Simulation summary

a near-interface V_P at the Al₂O₃/InP(001) interface, In-terminated (interface 1, upper (001) surface of InP, cation-terminated, adjoining Al₂O₃: site 8.0 Å within InP, bonded to 4 In) was studied in DFT (r2SCAN) (remark: one site in one model; the same calculation in HSE06 missed its lab check), where its thermodynamic charge transition level ε(+1/-1) referenced to the InP valence band maximum equals 0.77 eV.